Calculated properties

NaTaB3 (R-3m) / r2SCAN+rVV10 / density: 6.82 g/cm³ / energy above competing phases: 53 meV/atom / cohesive energy: 6.13 eV/atom / states at Fermi level: 0.20 per eV per atom
Sr3Bi3O7 (P21/m) / r2SCANh / net moment: 0.00 μB per atom
cubic CdPbS₂ (Fd3̄m, #227) / r2SCAN+rVV10 / binding energy of a hydrogen-like donor: 1.3 meV / orbital radius of a hydrogen-like donor: 94.3 Å / static permittivity that screens a point charge: 57.0
tetragonal Co₈Fe₃Si₃Ti₂ (P4/mmm, #123) / r2SCAN / largest atomic moment: 3.17 μB / magnetisation: 1.26 T / size of the spin polarisation at Fermi level: 53 % / lead of parallel spins over the best other order: 21 meV per magnetic atom